Q: What does RPBE//r2SCAN+rVV10 give for the etch step *Zr + *OH + HCl(g) → *Zr-Cl + H2O(g) (HCl turning OH into H2O; once the site has reacted with 1 HCl) on clean m-ZrO2 (001) surface (computational cell spanning 1.07 nm² in the surface plane) (remark: not checked against measurements; a higher saddle may lie on the way; a lower path may exist; includes a rearrangement after desorption; the reference surface relaxed to a lower form; the surface is metastable, as it has a lower form)?
A: The overall activation energy (maximum energy rise from any state to any later state, desorption included) is 0.48 eV.

Task: estimate the r2SCAN+rVV10//rev-vdW-DF2 result for the reaction CO* → C* + O* on Si-terminated HfSi(210) (axes b < c < a) (remark: the same calculation in rev-vdW-DF2 missed its lab check; the surface itself rearranges).
Answer: Ea from the adsorbed reactant 1.66 eV and apparent activation barrier, referenced to the gas-phase reactant 0.15 eV

Q: What does HSE06 ΔSCF on r2SCAN+rVV10 geometries give for a Cl atom (bonded to Si, and to Hf of the surface; Cl-Si 2.14 Å, Cl-surface Hf 2.96 Å) of intact adsorbed SiMeCl3 on hydroxylated monoclinic HfO2(-111) surface (2.3 terminal OH/nm², 2.3 bridging OH/nm²) (surface coverage 0.76 nm⁻²) (remark: its lab check passed, but had no case like this; at best metastable, as a reacted form is lower)?
A: The Cl 2p3/2 BE (vs. E_vac of the adsorbate-free surface, one-point calibration to experiment) is 204.95 eV.

Q: What does LAK with a full core hole on r2SCAN geometries give for an O atom (of a hydroxyl; neighbours Ga at 1.88 Å (which has 4 O), In at 2.21 Å (6 O); H at 1.000 Å; 1.0 Å from the defect) at interstitial H (charge +1; as a hydroxyl; nearest metals Ga at 2.3 Å, In at 2.6 Å, Ga at 2.8 Å, Ga at 2.8 Å and Ga at 2.9 Å) in amorphous InGaZnO_x (In/Ga/Zn molar ratio 1/2/1) (spectral broadening 1 eV, measured ZnO peak used as the energy calibration standard) (remark: not checked against measurements; a learned potential made the glass)?
A: The O K-edge absorption cross section at the 1st of 3 peaks is 0.91 Mb, the σ_abs at O K-edge peak 2 of 3 is 1.26 Mb and the oxygen K-edge X-ray absorption cross section at peak 3 of 3 is 1.31 Mb.

Task: estimate the r2SCAN molecular dynamics result for one impact of a neutral 50 eV Ar atom on clean W(110) surface (projectile launched 55° from the normal, aimed to miss one top-layer tungsten atom by 1.26 Å and another by 1.01 Å, 0 K substrate, depths taken from the highest host atom, negative above it) (remark: one trajectory, not a mean).
Answer: total kinetic energy of the slab atoms after 0.8 fs 0.00 eV, total kinetic energy of the slab atoms after 5 fs 0.00 eV, total kinetic energy of the slab atoms after 9.2 fs 0.00 eV, total kinetic energy of the slab atoms after 13.4 fs 0.00 eV, total kinetic energy of the slab atoms after 17.6 fs 0.00 eV and total kinetic energy of the slab atoms after 21.8 fs 0.00 eV

Q: What does HSE06 give for a carbon-on-silicon antisite defect next to a chlorine dopant on a carbon site in 4H-SiC (space group P6_3mc) (on the hexagonal site of C and the quasi-cubic site of Si, magnetic moment 1 μB at charge +2 and 0 μB at charge +1, metastable configuration at charge +2) (remark: such barriers missed their lab check, and real ones can be far lower)?
A: The classical activation energy for hole capture at charge +1, from the CC diagram is 0.46 eV and the hole capture barrier from Marcus theory (initial charge state +1) is 0.96 eV.

Task: estimate the r2SCAN+rVV10 result for the reaction (O)2Zr(NMe2)2* + H2O → (O)2Zr(NMe2)(OH)* + HNMe2 (co-reactant's ligand exchange; following O-H* + Zr(NMe2)4 → O-Zr(NMe2)3* + HNMe2 and then O-H* + O-Zr(NMe2)3* → (O)2Zr(NMe2)2* + HNMe2; the grafted Zr is bonded to two O and one OH of the surface) on SiO2 (amorphous, OH coverage 4.1 nm⁻²) (calculated in a cell of 1.45 square nanometers) (remark: not checked against measurements; one patch of a glass that a learned potential made).
Answer: reaction energy from separated reactants to separated products -0.51 eV, reaction energy from separated reactants to separated products at the most favorable site found -0.61 eV, energy of reaction with all products still adsorbed, relative to the isolated reactants -1.66 eV and desorption energy of the gas-phase product 1.15 eV

Q: What does BEEF-vdW on rev-vdW-DF2 geometries give for an ordered monolayer of the alkyne C12H5F17 (R-C≡CH → RCC* + ½ H2, R = 1H,1H,2H,2H-perfluorodecyl) on bare Cu(100) (remark: not checked against measurements; a small difference, which magnifies errors)?
A: The energy change per molecule added on taking the packing density from 2.25 to 2.63 per nm² (negative if energy is released) is -2.1 eV and the energy change per molecule added on taking the packing density from 2.63 to 3.16 per nm² (negative if energy is released) is -1.1 eV.

Task: estimate the PBEsol result for the band of the C-H stretch of CH2 bonded to C and two Ru (the lower in wavenumber of 2 such; one mode per cell) at the reacting site after the step ZnEt2 → ZnEt* + Et* on ruthenium(0001) carrying a quarter monolayer of oxygen in hcp hollows, (2×2) (cell covering 1.0 square nanometres) (remark: the product may have lower forms).
Answer: bond length averaged over the stretching bonds 1.140 Å

Q: What does r²SCAN give for an O atom (bonded to 3 Ga; 3.71 Å from the defect) at an O vacancy holding one H (charge +1; as H on metal; the missing O was bonded to 3 Ga; nearest metals Ga at 1.8 Å, Ga at 2.1 Å, Ga at 2.9 Å, Ga at 3.1 Å and Ga at 3.7 Å) in a-GaZnO (Ga:Zn = 5:1) (remark: such values missed their lab check; a learned potential made the glass; includes a lasting rearrangement of the glass)?
A: The ¹⁷O C_Q is 6.40 MHz and the electric-field-gradient (EFG) asymmetry η is 0.36.

Task: estimate the optB88-vdW//rev-vdW-DF2 result for an adlayer of acac on Al-terminated Ni2Al3(10-11) (1.21 nm² cell, acac: acetylacetonate) (remark: not checked against measurements; a forced packing, past saturation).
Answer: average formation energy per adsorbate at a coverage of 4.1 nm⁻², relative to gas-phase CH4, H2O and H2 2.86 eV

Task: estimate the r2SCAN+rVV10 result for a surface N atom (bonded to 3 Al, and to Zn of the adsorbate; 1.8 Å below the adsorbate-free surface's top heavy atom) beside the adsorbed product of the step N-H* + ZnEt2 → N-ZnEt* + C2H6 on AlN(10-10) slab with each top Al terminated by a single NH2 and each top N by a single H (surface coverage 1.08 nm⁻²) (remark: the product may have lower forms).
Answer: shortest N–Al bond length 1.86 Å, maximum N–Al bond length 1.88 Å and N–Zn bond length to the adsorbate 1.97 Å

Task: estimate the ωB97X-D3(BJ) result for the gas-phase reaction of Mo(CO)5 with HBr giving the oxidative-addition product MoHBr(CO)5.
Answer: relative entropy ΔS of the singlet TS in step 2 of 2 at 298 K and 1 bar (separated reactants as zero) -135.6 J/(mol K) and ΔZPVE (TS minus isolated reactants, singlet PES, step 2 of 2) -0.9 kJ/mol

Q: What does r2SCAN on HSE06 geometries give for a carbon-vacancy complex in Ge (at the measured lattice, charge -1, spin 1/2, about Cs symmetry, nucleus: Ge with 1 C at 1.99 Å and 3 Ge at 2.48 to 2.51 Å, 1.99 Å from the atom with the most spin, mean of 3 alike) (remark: sensitive to the k-mesh)?
A: The Voronoi spin population of the atom is -0.015 electrons.

Task: estimate the HSE06 on r2SCAN geometries result for a Ga atom (bonded to 5 O; 2.36 Å from the defect) at interstitial H (charge -1; as a hydroxyl; nearest metals Ga at 2.4 Å, Ga at 2.6 Å, In at 2.6 Å, Ga at 2.7 Å and In at 3.0 Å) in a-InGaO (In:Ga = 1:2) (remark: such values missed their lab check; a learned potential made the glass; metals trap two of the electrons, and in HSE06 such forms are almost never as stable as charge +1).
Answer: ⁷¹Ga quadrupolar coupling constant C_Q 11.3 MHz

Task: estimate the LC-ωPBE-D3(BJ)/SMD//B3LYP-D4 result for the aqueous cleavage of the Si-C bond of SiF3-C≡CH (a cluster model of a low-k film, as made or after a plasma) by acid hydrolysis with H3O⁺ (3 extra explicit H2O, [etchant] = 1 M, associative pathway) (remark: this method missed its lab check; probably too high, as the hydronium must stay beside the bond).
Answer: Gibbs energy of activation at 25 °C taken as the largest increase from the reactants or any preceding minimum 127.2 kJ/mol and log10 of the Eyring rate constant per bond (s⁻¹) at 25 °C and 1 M etchant -9.5

Task: estimate the r2SCAN+rVV10//rev-vdW-DF2 result for the elementary step *Si2H6 → *SiH3SiH2 + *H on Si-terminated C54-TiSi2(111) in the presence of 1.7 preadsorbed C6H6 per nm² (1.82 nm² of surface per periodic cell) (remark: not checked against measurements; an adsorbed state may be short-lived; it may split as it lands).
Answer: reaction energy relative to isolated adsorbed species, without coadsorbate interactions -0.30 eV

Q: What does HSE06 ΔSCF on r2SCAN+rVV10 geometries give for a C atom (bonded to 3 H and B; one of 3 alike) of intact adsorbed BMe3 on Si(100)-(2×1), with one OH and one H on each dimer, and every OH on the same side of the row (coverage 0.85 per nm²) (remark: not checked against measurements; the surface is metastable, as it has a lower form)?
A: The core-level C 1s binding-energy shift (relative to C bonded to 3 H and B in gaseous BMe3) is -2.33 eV.

Q: What does PBEsol give for substitutional Sn on W sites at the (112)[1-10] symmetric tilt grain boundary of C11b-WSi2 (solute concentration at the boundary of 1 atom/0.82 nm²) (remark: not checked against measurements)?
A: The energy change on moving the solute from a substitutional site in bulk WSi2 to the most stable segregation site is -2.47 eV.

Task: estimate the HSE06 result for a Hf atom (bonded to 6 O at 2.01 to 2.28 Å; 2.1 Å from the defect's centre; 3.8 Å into the amorphous HfO2 from the interface) at an O vacancy (charge 0; 3.1 Å into the amorphous HfO2 from the interface) in a stack of amorphous HfO2 on amorphous InGaZn4O7 (remark: one small model of the interface; includes a wider rearrangement of the stack).
Answer: ground-state Hf partial charge from intrinsic atomic orbitals 1.32 e

Task: estimate the HSE06 ΔSCF on r2SCAN+rVV10 geometries result for a surface Al atom (bonded to 5 O; 1.4 Å below the adsorbate-free surface's top heavy atom) beside intact adsorbed NbCl5 on hydroxylated α-Al2O3(0001), with 15.3 bridging OH per nm² (coverage 0.73 per nm²) (remark: its lab check passed, but had no case like this; a bond of the surface opens).
Answer: Al 2p3/2 CLS relative to the substrate component 0.47 eV

Task: estimate the DD-r2SCAN result for Sn on C's site next to a vacancy of C in C (space group Fd-3m) (net spin 1 μB at charge +1 and 2 μB at charge 0) (remark: such values missed their lab check).
Answer: reorganisation energy λ for q = +1, starting at the q = 0 equilibrium geometry 0.05 eV, Huang–Rhys S of the final charge state +1 after a vertical transition at the geometry of charge state 0 0.41, effective phonon energy ħΩ in charge state +1, along the +1/0 configuration coordinate 117 meV, reorganisation energy λ for q = 0, starting at the q = +1 equilibrium geometry 0.05 eV, Huang–Rhys S of the final charge state 0 after a vertical transition at the geometry of charge state +1 0.41 and effective phonon energy ħΩ in charge state 0, along the +1/0 configuration coordinate 119 meV

Task: estimate the ωB97M-V/SMD//B3LYP-D4 result for H3O⁺-mediated hydrolytic rupture of the Zr–N bond of the oxidized zirconium nitride surface model Zr(OH)3-NH2 in aqueous acid (3 additional explicit water molecules, 1 M etchant, hydrolysis) (remark: this method missed its lab check; the metal has fewer neighbors than in many solids, so may react far more easily than its film; the metal may hold too few waters; ωB97M-V's barriers on metals are below measured ones).
Answer: electronic part (gas phase) of the Gibbs activation barrier at 25 °C 60.9 kJ/mol, solvation part of ΔG_act (continuum model, T = 25 °C) -19.2 kJ/mol, zero-point energy contribution to the Gibbs free energy of activation at 25 °C 3.3 kJ/mol, thermal enthalpy term ΔH‡_therm of the Gibbs energy of activation at 25 °C -2.4 kJ/mol and entropic component of the activation free energy (−TΔS, 25 °C) 6.4 kJ/mol

Q: What does rev-vdW-DF2 give for the reaction Al(dmap)(CH3)2* → Al(CH3)2* + dmap* on Al/Cu-terminated η2-CuAl(001) (axes b < c < a) (dmap: 1-dimethylamino-2-propoxide) (remark: this method puts whole depositions too far uphill)?
A: The reaction energy relative to isolated adsorbed species, without coadsorbate interactions is 0.32 eV.

Q: What does rev-vdW-DF2 give for the band of the O-H stretch of hydrogen-bonded OH bonded to Ga and In (one mode per cell) at the reacting site after the step O-AlCl2* + H2O → O-AlCl(OH)* + HCl (earlier: AlCl3 monomer binds at O-H and loses Cl as HCl) on a-InGaZnO4 terminated by OH at an areal density of 6.9 nm⁻² (cell covering 1.2 square nanometres) (remark: not checked against measurements; one small patch, and a learned potential made the glass; the product may have lower forms)?
A: The out-of-plane IR intensity per cell is 9.9 km/mol.

Task: estimate the r²SCAN result for N on Ge's site near the interface of pseudomorphic Si0.5Ge0.5 on Si(001) (located in Si0.5Ge0.5, interface 1 at a distance of 3.1 Å) (remark: one site in one model; shallow levels aren't counted).
Answer: q(EF = E_VBM), Si0.5Ge0.5 0.00 e and favored charge state under n-type-limit conditions, EF = EC of Si0.5Ge0.5 -1 e

Q: What does rev-vdW-DF2 give for the overall deposition reaction Ni(CH2CHCH2)2(g) + 11 AlH(CH3)2(g) → NiAl3(s) + 2 Al(CH2CHCH2)(CH3)2(g) + 6 Al(CH3)3(g) + 11/2 H2(g) (remark: this method missed its lab check, putting depositions too far uphill)?
A: The ZPE-uncorrected reaction energy (electronic energies only) is -7.41 eV, the thermodynamic driving force as ΔG of reaction at 200 °C, each gas at 1 bar is -6.87 eV, the thermodynamic driving force as ΔG of reaction at 300 °C, each gas at 1 bar is -6.82 eV and the thermodynamic driving force as ΔG of reaction at 400 °C, each gas at 1 bar is -6.77 eV.

Q: What does PBE0-D3(BJ)//ωB97X-D3(BJ) give for the protolysis reaction ZrF4(g) + HN(CH3)2(g) → Zr(N(CH3)2)F3(g) + HF(g) (remark: the same calculation in ωB97M-V missed its lab check on transition metals' reaction enthalpies)?
A: The H(products) − H(reactants) at 298 K is 95.2 kJ/mol.

Task: estimate the PBEsol ΔSCF on r2SCAN geometries result for Al on La's site next to Zr on La's site in hexagonal La2O3 (space group P-3m1) (charge +1, atom: Zr with 6 O at 2.11 to 2.22 Å, part of the defect) (remark: such values missed their lab check, which had only other elements).
Answer: Zr 3d BE shift referenced to the zirconium-on-lanthanum defect with charge +1 -0.02 eV

Q: What does PBEsol give for zinc at the coincidence-lattice interface of molybdenum (110) with the nitrogen-terminated (111) face of TiN (one solute per 0.98 nm² of interface, lattice-matched at 14:13 surface cells with a 0.8° twist, mismatch strain of 0.2% and -2.7% taken up by TiN) (remark: not checked against measurements; an idealized interface, with no sites tried inside the TiN)?
A: The solute segregation energy to the lowest-energy site from a substitutional site in bulk Mo (negative if bound) is -0.24 eV.

Task: estimate the rev-vdW-DF2 result for an ordered monolayer of the amine C18H39N (R-NH2 → RNH2*, R = octadecyl) on bare Pt(111) surface (grafting density 4.28 molecules/nm², 2 per simulation cell) (remark: not checked against measurements).
Answer: reaction energy per molecule relative to the uncoated surface and gas-phase molecules (negative = favorable) -2.48 eV, energy change per unit area on reaction of the gas with the uncoated surface (negative if energy is released) -10.6 eV/nm² and work function Φ of the uncoated substrate 5.98 eV

Q: What does PBEsol give for a single Ag adatom on Ag(110) (remark: the same calculation in r2SCAN+rVV10 missed its lab check on metal adatoms)?
A: The adsorption energy relative to the free atom (negative = bound) is -2.824 eV.